DFT results

We ran effective-mass theory with HSE06 parameters and dopant level on GaP with 2×10¹³ cm⁻³ Be at +0.55% strain (remark: the next with an even envelope) and found that its ΔE to the next level is 31.6 meV.
When Ga2SeTe in R3m is calculated with rev-vdW-DF2, the formation energy from the elements is -0.42 eV atom⁻¹.